DFT results

r2SCAN meta-GGA run on rhombohedral RbCrF6 (R-3, rhombohedral), biaxial ε_∥ = -3.6%, (0001) plane finished: magnetic moment per atom = 0.12 μB per atom
r2SCAN meta-GGA run on BaSrAg2P2 (P-3m1), -1.2% biaxial strain in the (0001) plane finished: strain energy = 3.470 meV/atom, average in-plane stress (σ_xx + σ_yy)/2 (tensile > 0) = -1.916 GPa
r2SCAN meta-GGA run on hexagonal CsBeAs (P-6m2, hexagonal) finished: E_form = -0.46 eV per atom
r2SCAN meta-GGA run on Cd3STe2 (Imm2), -2% biaxial strain in the (001) plane finished: strain energy = 3.468 meV/atom, average in-plane stress (σ_xx + σ_yy)/2 (tensile > 0) = -0.893 GPa
DFT (PBEsol) run on tetragonal LaNiRuGe2 (I-4m2, tetragonal) finished: elastic constant C33 = 156.3 GPa, elastic constant C44 = 82.23 GPa, direction-averaged Drude plasma frequency = 3.927 eV, free-carrier plasma energy in the ab plane = 3.199 eV, unscreened plasma frequency along c = 5.080 eV, product of resistivity and electron mean free path, averaged over directions = 15.32 10⁻¹⁶ Ω m²
rVV10 run on monoclinic SbPSSe2 (Cm, monoclinic) finished: volume = 25.8 Å³ per atom
r2SCAN meta-GGA run on tetragonal B2CSe (I-42d, tetragonal), external pressure of 5 GPa finished: lowest zone-centre optic mode frequency (negative when imaginary) = 253.2 cm-1
DD-PBE0 run on triclinic Cs2Mg3Zr2S8 (P-1, triclinic) finished: calculated electronic band gap = 3.43 eV
DFT-LDA run on trigonal NiPtSb2 (P-3m1, trigonal) finished: volume = 18.4 Å³ per atom
PBEsol+DMFT run on Hf3MoC4 (Pm-3m) finished: calculated electronic band gap = 0.00 eV
r2SCAN meta-GGA run on orthorhombic ordered Cs0.25Rb0.25Li0.5I (Imm2, orthorhombic), (100)-plane biaxial strain: +2%, cell clamped out of plane (remark: without LO-TO splitting) finished: ω_max(Γ) = 309 cm-1
r2SCAN+D3(BJ)-ATM run on orthorhombic ZnCdHfO4 (Amm2, orthorhombic) finished: electron effective mass = 0.30 m₀